{"formula": "OH-terminated α-cristobalite SiO2(101) with 4.9 single Si-OH groups per nm²", "case": "band of the Si-O stretch of O bonded to Hf and Si (mixed with the Hf-O stretch of O bonded to Hf and Si; one mode per cell) at the reacting site before the step O-Hf(C5H5)2Cl* + H2O → O-Hf(C5H5)2(OH)* + HCl (earlier: HfCp2Cl2 binds at O-H and loses Cl as HCl), supercell cross-section 1.6 nm²", "xc": "DFT (PBEsol)", "remark": "not checked against measurements; rough, from few k-points", "IR intensity per cell summed over both in-plane directions [km/mol]": 3.8}